Simulation summary

orthorhombic Y3Os2Si3 (space group Cmcm) by r2SCAN meta-GGA → net magnetic moment μ 0.00 μB/atom